First-principles data

With PBEsol on r²SCAN+rVV10 geometries, we obtain for an orthorhombic (Pca2_1) ZrO₂(001) ferroelectric capacitor with Mo(110) electrodes at zero bias (8 cation planes thick, bcc Mo strained to fit the film, abrupt single-domain model, polarization counted from cubic fluorite, with 1/2 O removed for each outermost cation at its top interface, polarized away from the top interface) (remark: not checked against measurements) a shift of the top interface's electron barrier from the stoichiometric interface's of -0.06 eV. Calculations on the reaction Ru(PhEt)(chd)* → Ru(cyclo[CH2CHCHCHCHCH])(PhEt)* + H* on Ru(0001) precovered with 7.5 CO per nm² (1.59 nm² cell, PhEt: ethylbenzene, chd: 1,3-cyclohexadiene) with rev-vdW-DF2 (remark: this method missed its lab check on clean surfaces' barriers) yield an activation barrier from the adsorbed reactant of 0.66 eV and an energy of the transition state less that on the clean surface, both relative to the gas of -0.54 eV. Calculations on the etch reaction MgF2(s) + CF3COOH(g) → MgF(CF3COO)(g) + HF(g) of MgF₂(s) in P42/mnm with r²SCAN+rVV10 yield an overall reaction energy per atom removed of 3.92 eV. With HSE06 on r²SCAN+rVV10 geometries, we obtain for rock salt GaN with Ca on 8.33% of the cation sites and Sn on 8.33% of the cation sites (stress-free, one quasi-random Ga40Ca4Sn4N48 cell) (remark: this method missed its lab check) a theoretical band gap (counting any defect levels) of 2.45 eV. Calculations on the gas-phase dissociative electron attachment e⁻ + NiMe2(tmeda) → NiMe2⁻ + tmeda (tmeda: tetramethylethylenediamine) with PBE0-D3(BJ)//ωB97X-D3(BJ) (remark: not checked against measurements) yield a thermochemical threshold energy at 0 K of 0.17 eV. With r²SCAN on r²SCAN+rVV10 geometries, we obtain for a Si atom (in Cl3Si; bonded to 3 Cl, and to O of the surface) of the adsorbed product of the step O-H* + SiCl4 → O-SiCl3* + HCl on hydroxylated anatase TiO₂ (001) facet with 4.7 singly coordinated OH groups per nm² (adsorbed at an areal density of 0.78/nm²) (remark: the real surface's full reconstruction is left out; the product may have lower forms) a Bader charge of Si (ground state) of 2.99 e, a Bader charge of Si (with the core hole, counting its charge) of 2.66 e and an adsorbate's gain of Bader electrons with the core hole (which overstates the charge transfer) of 0.26. With DFT-r2SCAN, we obtain for P migration by the interstitial mechanism in IrSi in Pnma (at rest P takes a site of Si and pushes that atom out, at the highest saddle for diffusion within the (001) plane, P next to 1 Si and 4 Ir, host Si displaced off the lattice sites) a shortest P-Si distance of 2.13 Å, a shortest P-Ir distance of 2.18 Å and a distance of P from the nearest ideal Si site (a vacated one) of 0.77 Å. Calculations on a C atom (in C12H28HfO4; bonded to H, O and 2 C; C-O 1.41 Å, C-C 1.52 Å; one of 3 alike) of reacted Hf(OiPr)4 (split into C9H21HfO3 (on O) and C3H7O (on Si)) on OH-terminated amorphous SiO₂ (4.1 OH nm⁻²) (adsorbed at an areal density of 0.34/nm²) with PBEsol ΔSCF on r²SCAN+rVV10 geometries (remark: not checked against measurements; one small patch, and a learned potential made the glass; the surface is metastable, as it has a lower form; other products may be lower) yield a core-level C 1s binding-energy shift (relative to C bonded to H, O and 2 C in gaseous Hf(OiPr)4) of -0.11 eV. Calculations on a vacancy of O next to a vacancy of O in α-Al2O3 in R-3c (net spin 1 μB at charge +1 and 0 μB at charge 0) with DFT-HSE06 (remark: such barriers missed their lab check, and real ones can be far lower) yield a classical capture barrier from the configuration-coordinate curves (electron capture at charge +1) of 1.67 eV, a Marcus capture barrier (electron capture at charge +1) of 1.46 eV, a classical capture barrier from the configuration-coordinate curves (hole capture at charge 0) of 2.11 eV and a Marcus capture barrier (hole capture at charge 0) of 2.10 eV. Calculations on the transition state of the gas-phase protolysis Pt(CH3)3Cp + CH3C(O)OH → Pt(CH3C(O)O)(CH3)2Cp + CH4 (along the singlet reaction coordinate) with ωB97X-D3(BJ) yield a magnitude of the imaginary frequency of 1352 cm-1 and a total Hirshfeld charge on the first reactant's atoms of 0.13 e. Calculations on the reaction Si-N-H* + Ti(NMe2)4 → Si-N-Ti(NMe2)3* + HNMe2 (next cycle's ligand exchange; following N-H* + SiCl4 → N-SiCl3* + HCl and then N-SiCl3* + NH3 → N-SiCl2(NH2)* + HCl and then N-SiCl2(NH2)* + NH3 → N-SiCl(NH2)2* + HCl and then N-SiCl(NH2)2* + NH3 → N-Si(NH2)3* + HCl; the grafted Si is bonded to one NH of the surface) on (0001) face of β-Si₃N₄ bearing 6.0 NH₂ and 6.0 NH per 100 Å² (A_cell = 1.50 nm²) with transition-state theory on HSE06-D3(BJ)//r²SCAN+rVV10 with a ωB97M-V cluster correction (remark: r2SCAN+rVV10 missed its lab check on barriers) yield a log10 of the rate constant of crossing the barrier in s⁻¹ (from the adsorbed state, 100 °C) of 2.5, a log10 of the rate constant of crossing the barrier in s⁻¹ (from the adsorbed state, 200 °C) of 4.5, a log10 of the rate constant of crossing the barrier in s⁻¹ (from the adsorbed state, 300 °C) of 5.8 and a log10 of the rate constant of crossing the barrier in s⁻¹ (from the adsorbed state, 400 °C) of 6.7. Calculations on the Zn–Fe complex (Zn(Ga)–Fe(Ga)) in monoclinic Ga₂O₃ (ground-state structure at each charge state q) with DFT-HSE06 (remark: the supercell may bias an open shell's anisotropy; not checked against measurements) yield a transition level above the valence band top at a hydrostatic volume change of -1.5% (0/-1) of 1.344 eV, a transition level above the valence band top at a hydrostatic volume change of +1.5% (0/-1) of 1.232 eV, a transition level above the valence band top at -2% biaxial strain in the (001) plane (0/-1) of 1.415 eV, a transition level above the valence band top at +2% biaxial strain in the (001) plane (0/-1) of 1.061 eV, a transition level above the valence band top at -1% strain under uniaxial stress along [100] (0/-1) of 1.309 eV and a transition level above the valence band top at +1% strain under uniaxial stress along [100] (0/-1) of 1.274 eV. Calculations on V_O + S near the interface of a-HfO₂ on a-InGaZnO₄ (5.7 Å from interface 1 on the amorphous HfO₂ side) with DFT-HSE06 (remark: one site in one model; a lower structure may be missing; the defect moves or rebonds away from this site; includes a wider rearrangement of the stack; its depth differs with its charge; not checked against measurements) yield a binding energy (positive if bound) relative to a free S atom (charge +2 before and after) of 2.21 eV. With BEEF-vdW + harmonic transition-state theory on rescaled rev-vdW-DF2 geometries and vibrations, we obtain for outward migration of oxygen at the Al/Ru-terminated (110) surface of RuAl (adsorbed oxygen at 10.5 atoms per nm² (8 per cell), only the most loosely bound atom below the surface, moving from its most favorable site between 2.15 and 4.3 Å deep to the most favorable one at most 2.15 Å deep) (remark: not checked against measurements) a log10 of the rate constant in s⁻¹ (200 °C) of 3.2, a log10 of the rate constant in s⁻¹ (300 °C) of 4.9 and a log10 of the rate constant in s⁻¹ (400 °C) of 6.1. With r²SCAN+rVV10, we obtain for a top Y atom (originally bonded to 5 O) carrying 2 dmae (the surface has 2 H on its O atoms; dmae = 2-dimethylaminoethoxide) on pristine bixbyite Y₂O₃(111) surface (1.94 nm² slab cell) (remark: a state may be metastable) a Bader charge of the Y atom of 2.17 e, a total Bader charge of the ligands of -1.63 e, an outward displacement of the Y atom of -0.04 Å, a length of the Y atom's shortest bond to the surface of 2.08 Å and a number of the Y atom's remaining bonds to the surface of 3. With binary-encounter-Bethe (BEB) theory on G0W0 levels//ωB97X-D3(BJ), we obtain for gaseous Cu(thd) (name: (2,2,6,6-tetramethyl-3,5-heptanedionato)copper) (remark: not checked against measurements) a total electron-impact ionization cross section at 8 eV of 0.00295 Å², a total electron-impact ionization cross section at 10 eV of 0.456 Å², a total electron-impact ionization cross section at 12 eV of 1.39 Å², a total electron-impact ionization cross section at 15 eV of 4.77 Å², a total electron-impact ionization cross section at 20 eV of 12.6 Å² and a total electron-impact ionization cross section at 30 eV of 24.2 Å². Calculations on an O atom (bonded to 1 In, 1 Ga and 2 Zn; 3.26 Å from the defect) at an O vacancy (charge +2; the missing O was bonded to 2 Ga and 1 Zn; nearest metals Ga at 1.9 Å, Zn at 2.1 Å, Ga at 2.6 Å, Ga at 3.2 Å and Zn at 3.3 Å) in amorphous mixed oxide of indium, gallium and zinc in the atomic proportions 1:3:2 with HSE06 on r²SCAN geometries (remark: such values missed their lab check; a learned potential made the glass) yield a quadrupole coupling C_Q of ¹⁷O of 3.90 MHz. With rev-vdW-DF2, we obtain for the reaction Al(Me-amd)(C2H5)2* → Al(Me-amd)(C2H5)* + C2H5* on Al-terminated Ni2Al3(10-11) (Me-amd: N,N'-dimethylacetamidinate) (remark: this method missed its lab check; further bonds break past the saddle) an activation barrier from the adsorbed reactant of 0.69 eV and an energy of the transition state relative to the gas-phase reactant of -1.61 eV. With DFT-r2SCAN, we obtain for a Ga atom (with a share of the trapped electrons; neighbours O at 1.90, 1.91 and 1.97 Å; nearest metal In at 2.93 Å; 3.04 Å from the defect) at interstitial H (charge -1; as a hydroxyl; nearest metals Ga at 2.4 Å, In at 2.7 Å, Ga at 3.0 Å, Ga at 3.3 Å and Ga at 3.4 Å) in amorphous mixed oxide of indium, gallium and zinc in the atomic proportions 1:4:1 (remark: not checked against measurements; a learned potential made the glass; metals trap two of the electrons, and in HSE06 such forms are almost never as stable as charge +1; includes a lasting rearrangement of the glass; without the cell's charged background, about 0.2 eV higher per unit of positive charge; with the core hole its sign may differ) an initial-state Ga 1s binding-energy shift (relative to its element's mean in the defect-free film) of 0.35 eV and an initial-state Ga 1s binding-energy shift (relative to the same atom without the defect) of 0.44 eV. Calculations on antipolar orthorhombic (Pbca) HfO2 with Ca on 6.25% of the cation sites and W on 6.25% of the cation sites (stress-free, one quasi-random Hf28Ca2W2O64 cell) with DFT-PBEsol (remark: not checked against measurements) yield a shortest edge of the pseudocubic cell of 5.000 Å, a middle edge of the pseudocubic cell of 5.058 Å and a longest edge of the pseudocubic cell of 5.217 Å. With HISS, we obtain for Au on Si's site next to N on Si's site in diamond cubic Si in Fd-3m (net spin 2 μB at charge 0 and 1 μB at charge -1) (remark: the spin is unsure; such values missed their lab check) a vertical emission energy if radiative (electron capture at charge 0) of 0.34 eV, a vertical photoionization energy (electron release from charge -1) of 0.69 eV, a vertical emission energy if radiative (hole capture at charge -1) of 0.73 eV and a vertical photoionization energy (hole release from charge 0) of 1.08 eV. With rev-vdW-DF2, we obtain for the reaction 3 HfCl4(g) + 9/2 (CH3)2NNH2(g) → Hf3N4(s) + 9/2 CH3NCH2(g) + 12 HCl(g) + 1/2 NH3(g) (remark: this method missed its lab check, putting depositions too far uphill) an electronic reaction energy of 6.75 eV, a reaction free energy with each gas at 1 bar (200 °C) of -0.86 eV, a reaction free energy with each gas at 1 bar (300 °C) of -2.11 eV and a reaction free energy with each gas at 1 bar (400 °C) of -3.38 eV. With r²SCAN+rVV10, we obtain for the oxygen-vacancy–chlorine complex near the interface of amorphous-HfO₂-capped monolayer WS₂ (1.1 Å from interface 1 on the amorphous HfO₂ side) (remark: one site in one model; the defect moves or rebonds away from this site; a lower structure may be missing; not checked against measurements) a passivation reaction energy (negative if exothermic) exchanging atoms with Cl2 molecules (Fermi level at mid-gap of monolayer WS2) of -1.46 eV and a passivation reaction energy (negative if exothermic) from HCl, releasing 1/2 H2 (Fermi level at mid-gap of monolayer WS2) of -0.50 eV. With DFT-r2SCAN, we obtain for the H–S complex (Hᵢ–S(Ge)) in Ge-I (at the measured lattice, charge +1, C3v symmetry, local vibrational mode: the 2nd highest of 3, a bend or wag of H across its bond to Ge, 2-fold degenerate) (remark: the cell may be too small) a harmonic wavenumber of 541 cm-1, a harmonic wavenumber (64-site cell, one k-point) of 537 cm-1 and a harmonic wavenumber (D in place of the defect's H) of 390 cm-1.